DFT results

In2Se5 [I4/m], (100) surface, 7.3 Å film; HSE; conduction band minimum below the vacuum level 3.8 eV
Nb<sub>2</sub>Te<sub>3</sub> (010) [P2<sub>1</sub>/m, monoclinic], 3.6 Å thick film; r²SCAN; conduction band minimum below the vacuum level 4.6 eV